Calculated properties

HSE predicts that V_O near the interface of orthorhombic HfO<sub>2</sub> with its (100) face on amorphous SiO<sub>2</sub> (1.9 Å deep in the a-SiO<sub>2</sub> layer measured from interface 1, bonded to 2 Si) (remark: one site in one model) has a total spin magnetisation in charge state +1 of 1 μB, a shortest distance between Si atoms on opposite sides of the vacancy, charge state +1 of 2.79 angstrom and a largest atomic Hirshfeld spin population, on Si, charge state +1 of 0.33 μB.
r²SCAN predicts that a Sn<sub>Cd</sub> center in zincblende CdTe [F-43m] (global-minimum configuration found for each charge state) (remark: not checked against measurements) has a relaxation volume (charge state +2, electron reservoir at the VBM) of 17.5 Å³, a V<sub>rel</sub> (q = +2, E<sub>F</sub> = CBM) of 43.0 Å³, a ∂E^f/∂ε<sub>biax</sub>, (001) plane, tensile ε > 0, q = +2, E<sub>F</sub> = VBM of -29 meV/% and a linear coefficient of E<sub>f</sub>(ε) for uniaxial stress in the [110] direction, ε > 0 in tension, charge state +2, ε<sub>F</sub> at the VBM of -14 meV/%.
PBEsol on r2SCAN+rVV10 geometries gives a short-circuited Mo(110)/Hf<sub>0.5</sub>Zr<sub>0.5</sub>O<sub>2</sub>(001)/Mo(110) capacitor with a polar Pca2_1 film (8 cation planes thick, ordered alloy, bcc Mo strained to fit the film, abrupt single-domain model, polarization counted from cubic fluorite, with Sc in place of all the outermost cations and 1/2 O removed for each outermost cation at its top interface) (remark: not checked against measurements; such voltages were far off in lab checks, mostly with the wrong sign) a built-in voltage V<sub>bi</sub> (top minus bottom electron barrier, D = 0) of 0.22 V.
HSE06 ΔSCF predicts that a Zr atom (bonded to 5 O at 1.98 to 2.14 Å; 2.2 Å from the defect's centre; 1.0 Å into the amorphous ZrO2 from the interface) at an O vacancy (charge +2; 0.1 Å into the amorphous Al2O3 from the interface) in a stack of amorphous Al<sub>2</sub>O<sub>3</sub> with an amorphous ZrO<sub>2</sub> overlayer (remark: atoms' shifts narrowly missed their lab check; one small model of the interface; includes a wider rearrangement of the stack; atoms move off their sites; the defect has rebonded away from its first site) has a zirconium 3d binding energy minus its average over the interior of the amorphous ZrO<sub>2</sub> lacking the defect of 0.61 eV.
r2SCAN+rVV10 gives Si0.5Ge0.5(100)-(2×1), with one H on each dimer atom, after adsorbing 3.3 HF per nm² (1.23 nm² cell) (remark: a rebuilt layer, which a real surface needn't reach; one random arrangement of the alloy; this method missed its lab check on level shifts) a HOMO level of the slab's upper half relative to vacuum of -5.55 eV and a CBM of the slab's upper half vs. vacuum of -3.96 eV.
harmonic transition-state theory on rev-vdW-DF2 predicts that HfH(NH)Cl* → HfH(NH)* + Cl* on Hf/N-terminated HfN(100) (remark: this method missed its lab check on barriers) has a log10 k<sub>f</sub>(200 °C) in s⁻¹ of 2.6, a log10 k<sub>f</sub>(300 °C) in s⁻¹ of 4.4, a log10 k<sub>f</sub>(400 °C) in s⁻¹ of 5.7 and a log10 of the reverse rate constant in s⁻¹ at 300 °C, per site at unit coverages of 8.4.
B3LYP-D4/C-PCM gives the first activated complex formed when an aqueous HF<sub>2</sub>⁻ ion breaks the tungsten–oxygen bond of the WO<sub>3</sub> model compound WO<sub>2</sub>(OH)-OWO<sub>2</sub>OH (4 further explicit waters, etchant at 1 mol/L, a path on which the metal first binds the new group; at this point: W-F forms and H transfer) a W–O_LG distance (LG: leaving group) of 1.882 angstrom, a magnitude of the unstable-mode frequency of 94 cm-1, a W···F distance for the bond being formed of 3.081 angstrom and a bond angle between the attacking and departing groups of 70 deg.
r²SCAN predicts that magnesium interstitial migration in ZrN [Fm-3m] has a Bader charge of Mg in the lowest-energy configuration of 1.61 e, a magnetic moment of the magnesium atom in the minimum-energy configuration of 0 μB, a ground-state relaxation volume of 17.2 Å³, a shortest Mg-N distance in the lowest-energy state of 1.97 angstrom and a shortest Mg-Zr distance in the lowest-energy state of 2.38 angstrom.
r2SCAN + T-matrix and Boltzmann transport gives a Pt<sub>Zn</sub> center in wurtzite ZnO (q = 0, 2 unpaired spins, Pt displaced off-site, averaged over directions) (remark: this method missed its lab check; leaves out scattering by the defect's spin or reorientation; rough, as an atom is too loosely held to be harmonic) a phonon thermal conductivity at 300 K and a defect density of 1 × 10¹⁷ cm⁻³ of 48.0 W m-1 K-1, a phonon thermal conductivity at 300 K and a defect density of 1 × 10¹⁸ cm⁻³ of 47.0 W m-1 K-1, a lattice thermal conductivity (LTC) with 1 × 10^19 defects/cm^3 at T = 300 K of 41.0 W m-1 K-1, a lattice thermal conductivity κ<sub>L</sub> (300 K, 1e20 defects/cm³) of 23.1 W m-1 K-1 and a κ<sub>L</sub> at 300 K with 1 × 10²¹ defects/cm³ of 6.53 W m-1 K-1.
DD-r2SCAN predicts that a vanadium atom occupying an aluminum lattice site in sapphire (Al<sub>2</sub>O<sub>3</sub>) (global-minimum configuration found for each charge state) (remark: not checked against measurements) has a relaxation volume in charge state 0 of 4.5 Å³.
r²SCAN predicts that cubic BN (F-43m) containing 2.7×10²¹ cm⁻³ substitutional Ge on N sites (3.12% site fraction) (r2SCAN cell size and shape kept as before doping, periodically spaced neutral dopants, local point group 3m) (remark: not checked against measurements; another form is close in energy, and other methods may prefer it) has a mean stress-free linear lattice strain of 1.220 %, a dopant lattice expansion coefficient β = (Δa/a)/N of 4.59 Å³ and a calculated energy gap change attributable purely to doping-induced lattice strain of -0.048 eV.
RPBE gives one adsorbed Ni atom on a (0001)-oriented Co substrate compressed by 1.5% along both in-plane directions a minimum adatom–Co distance in the ground-state adsorption geometry of 2.31 angstrom, a height above the topmost atom of the clean surface at the most stable adsorption site of 1.81 angstrom, a Bader charge in the ground-state adsorption site of -0.02 e, an absolute value of the Hirshfeld-projected spin moment on the adatom, most stable site of 0.93 μB and a ΔE<sub>hcp</sub>-fcc of -0.107 eV.
r2SCAN+rVV10 + harmonic transition-state theory on rescaled r2SCAN geometries and vibrations predicts that boron interstitial migration in CoSi<sub>2</sub> [Fm-3m] (B replacing Co at rest, the Co atom kicked out, gas reference B<sub>2</sub>H<sub>6</sub> and H<sub>2</sub> at 1 bar each, dilute, no compounds formed) (remark: not checked against measurements; the lowest interstitial has a host atom off its site, which may take a high barrier to reach; in the undisturbed crystal it would dissolve less, bind to vacancies much more strongly and perhaps move faster; reaching this path from the most stable site may cost more; beyond the dilute limit, so only a formal value) has a base-10 logarithm of the permeability in atoms per meter per second at 100 °C of -13.1, a base-10 logarithm of the permeability in atoms per meter per second at 400 °C of 5.5 and a base-10 logarithm of the permeability in atoms per meter per second at 800 °C of 14.2.
binary-encounter-Bethe (BEB) theory on Hartree-Fock orbitals with an ωB97M-V threshold predicts that gaseous NiS (name: nickel monosulfide) (remark: not checked against measurements) has a peak electron-impact total ionization cross section (TICS) of 7.26 Å² and an electron energy at the peak of the ionisation cross section of 72 eV.
rev-vdW-DF2 on r2SCAN+rVV10 geometries predicts that one He atom in amorphous phase of MgSiO<sub>3</sub> (lowest-energy site in one cell, centered 2.52 Å from the nearest atom of the pristine glass, shortest contact He–Mg 2.49 Å) (remark: not checked against measurements; a learned potential made the glass; bonds of the glass change) has a gas insertion energy E<sub>ins</sub> (w.r.t. the free gas, negative for binding) of 0.04 eV.
B3LYP-D4/C-PCM predicts that the first transition state of Al-N bond breaking in the aqueous etching of AlN by HF (modeled with the AlF<sub>2</sub>(H<sub>2</sub>O)-NHAl(OH)<sub>2</sub>(H<sub>2</sub>O) cluster) (3 further explicit waters, etchant at 1 mol/L, a path on which the metal first binds the new group; at this point: Al-F forms) has an Al–N_LG distance (LG: leaving group) of 1.885 angstrom, a magnitude of the unstable-mode frequency of 98 cm-1, an Al···F distance for the bond being formed of 2.730 angstrom and a bond angle between the attacking and departing groups of 78 deg.
LAK on r2SCAN geometries predicts that an O atom (bonded to 1 Ga and 3 Zn; 3.01 Å from the defect) at an O vacancy (charge 0; the missing O was bonded to 1 Ga and 2 Zn; nearest metals Ga at 1.5 Å, Zn at 1.5 Å, Zn at 2.1 Å, Ga at 3.2 Å and Zn at 3.4 Å) in amorphous gallium zinc oxide with an atomic Ga:Zn ratio of 1:2 (remark: such values missed their lab check; a learned potential made the glass) has a NQCC C_Q for ¹⁷O of 2.03 MHz.
r2SCAN+rVV10 on r2SCAN geometries gives (111) cleavage with Cu replacing Ir atoms at the fracture plane in Ir [Fm-3m] (1 Cu per 4 primitive in-plane unit cells (planar density 3.91 × 10¹⁴ cm⁻²), electrically neutral cell, fracture plane between layers initially 2.22 Å apart) (remark: the same calculation in r2SCAN missed its lab check) a change in relaxed ideal work of fracture per Cu atom (energy at the new surface minus that in the bulk, negative if embrittling) of -0.23 eV and a relative change in relaxed work of separation with respect to the pure crystal of -2.5 %.
HSE predicts that an O atom (bonded to 1 C at 1.43 Å and 1 Si at 1.62 Å with an angle of 135°; 2.6 Å from the defect's centre; 0.6 Å into the amorphous SiO2 from the interface at the C face (000-1) of 4H-SiC) at interstitial H (charge +1; at the interface at the C face (000-1) of 4H-SiC) in a stack of SiO<sub>2</sub> (nitrided) on SiC (4H polytype, polar planes) (remark: one small model of the interface) has a ground-state IAO charge of O of -0.67 e.
rev-vdW-DF2 predicts that an ordered monolayer of the carboxylic acid C3H6O2 (R-COOH → RCOO* + ½ H2, R = ethyl) on unfunctionalized NiAl(110) (molecular coverage 3.46 nm⁻², 2 per periodic cell) has a mean molecule–substrate bond count of 2 per molecule and an average adsorbate–substrate bond length d(O–Al) of 1.90 angstrom.
ωB97M-V/C-PCM//B3LYP-D4 gives silicon–oxygen bond rupture by F⁻ together with NH<sub>4</sub>⁺ in water for the Si(CH<sub>3</sub>)(OH)<sub>2</sub>–OSi(OH)<sub>3</sub> cluster representing a low-k organosilicate (microsolvated by 3 additional H2O, c(preassociated etchant) = 1 mol/L, associative path) (remark: this method missed its lab check) a ΔG<sub>RC</sub> relative to isolated reactants (T = 25 °C) of -1.5 kJ mol⁻¹, a ΔG‡(TS1) vs. separated reactants (Si–F formation, 25 °C) of 48.9 kJ mol⁻¹, a ΔG(INT) vs. separated reactants (adduct, 25 °C) of 33.9 kJ mol⁻¹, a ΔG of TS2 vs. separated reactants (Si–O cleavage, 25 °C) of 57.8 kJ mol⁻¹ and a G<sub>rel</sub> of the product complex (25 °C, reference: infinitely separated reactants) of 29.7 kJ mol⁻¹.
r²SCAN gives (11-20) cleavage of Ti [P6<sub>3</sub>/mmc] (bulk interplanar distance at the cut d = 1.47 Å) (remark: in r2SCAN the structure is unstable, or nearly so, even before it's strained; r2SCAN probably overstates the clean faces' magnetism) a rigid-body separation energy E<sub>sep</sub> at a crack opening of 1.9 Å of 2.970 J/m^2, a rigid-body separation energy E<sub>sep</sub> at a crack opening of 2.6 Å of 3.598 J/m^2, a rigid-body separation energy E<sub>sep</sub> at a crack opening of 3.6 Å of 4.003 J/m^2 and an unrelaxed W<sub>sep</sub> at large separation of 4.194 J/m^2.
rev-vdW-DF2//r2SCAN+rVV10 gives the reaction O-H* + SnMe4 → O-SnMe3* + CH4 (first ligand exchange) on hydroxylated rutile SnO2(110), with 4.7 terminal OH and 4.7 bridging OH per nm² (1.29 nm² cell) (remark: not checked against measurements; sensitive to the slab's thickness) a pre-reaction adsorption energy, negative when bound of -0.38 eV, an overall reaction energy, from separated reactants to separated products of -0.91 eV, an E<sub>rxn</sub> with the gaseous product still adsorbed, relative to the separated reactants of -1.08 eV and a ΔE<sub>des</sub> of the gaseous product of 0.17 eV.
r2SCAN-D4/SMD//B3LYP-D4 predicts that the aqueous cleavage of the Si-N bond of Si(NH2)2(OH)-NHSiH3 (a cluster model of silicon nitride) by HF (no further explicit waters, etchant at 1 mol/L, associative path) (remark: this method missed its lab check; the change with temperature is unreliable; probably overstates the barrier, as another protonated group would leave first; ωB97M-V's Si-N barriers are far below those from measured etch rates) has a log10 of the Eyring rate constant per bond (s⁻¹) at 80 °C and 1 M etchant of -2.5.